DFT results

We ran PBEsol on ordered Sn0.5Si0.5Ge4C in Cm, monoclinic (+0.8% equibiaxial strain in (010)) and found that its calculated band gap is 0.00 eV.
We ran PBEsol on Cr3Li2TeO8 in R-3m, rhombohedral (biaxially strained by +2.25% in the (10-10) plane, cell otherwise fixed) and found that its largest spin moment on one atom is 2.681 μB, its energy relative to the unstrained cell is 9.110 meV/atom and its mean in-plane stress, positive in tension is 6.148 GPa.
When AlPdMg2 in F-43m, cubic is calculated with PBEsol, the bulk modulus is 88 GPa.
When hexagonal diamond Si in P63/mmc is calculated with modified Tersoff (force field), the bulk modulus is 99 GPa. As measured, Si (Fd-3m) has a bulk modulus of 98.8 GPa (isothermal).
When ordered Ga0.5Al1.5BN3 in P3m1, trigonal is calculated with SCAN, the calculated band gap is 4.07 eV.
When AgAlMo2O8 in P2/c is calculated with HSE06@PBE, the calculated smallest direct gap is 3.767 eV.
We ran PBEsol on Sc3LaO6 in P3m1, trigonal and found that its hole mass (harmonic mean over directions) is 1.398 m_e.
When SnSiO4 in C2 is calculated with PBEsol, the electron effective mass is 0.62 m_e.
We ran PET-OMat-S (machine-learned potential) on B2 NiMn in Pm-3m (-2% biaxial strain in the (001) plane) and found that its lowest optical phonon at the zone centre (negative if imaginary) is 241.1 cm⁻¹.
When CdSn5O6 in Pmm2, orthorhombic is calculated with PBE+D3(BJ) (remark: doubtful), the density of states within about 0.4 eV of the Fermi level is 0.128 states/eV per atom.
When NiPtRu2Ge4 in Pm, monoclinic (biaxially strained by +1.6% in the (001) plane, cell otherwise fixed) is calculated with PBE, the energy relative to the unstrained cell is 8.250 meV/atom and the mean in-plane stress, positive in tension is 5.469 GPa.
We ran PET-OMat-S+D3(BJ) (machine-learned potential) on ordered AlTe0.25Se0.25S0.5 in P3m1, trigonal and found that its elastic constant C44 is 8.48 GPa and its Poisson's ratio (Hill average) is 0.258.
When TiF2Br2 in Cmmm (+1.6% biaxial strain in the (010) plane, other dimensions held) is calculated with MACE-MPA-0+D3(BJ) (machine-learned potential) (remark: without LO-TO splitting), the highest zone-center phonon is 347 cm-1.
We ran MACE-MPA-0 (machine-learned potential) on InGa3AlNAs4 in Cm and found that its shear modulus (Hill average) is 31.09 GPa, its Young's modulus (Hill average) is 81.06 GPa, its Poisson's ratio (Hill average) is 0.303, its Vickers hardness (empirical estimate) is 4.695 GPa, its longitudinal speed of sound in a polycrystal is 4.645 km/s and its transverse speed of sound in a polycrystal is 2.467 km/s.
We ran WC on WAs in P63mc, hexagonal and found that its volume is 17.0 Å³/atom.
We ran PBE on Pb3Hg3Sb2WO14 in P321, trigonal (remark: doubtful) and found that its electron effective mass is 0.97 m_e.